First-principles data

Compound, Space group, Theory, Result
Li4SnSb2, R-3m, r2SCAN, me* in the ab plane 0.23 m0; effective mass of electrons along the crystallographic c axis 0.26 m0
Li2CaNpF8, C2, r2SCAN+U, Np-site μ_spin magnitude (incl. SOC) 2.49 μB; net spin moment with SOC 2.87 μB per formula unit
NpFe2Ge2, C2/m, r2SCAN, N(EF) with SOC 0.55 per eV per atom
Ca8As3PI4, R-3m, r2SCAN+rVV10, calculated energy band gap 1.79 eV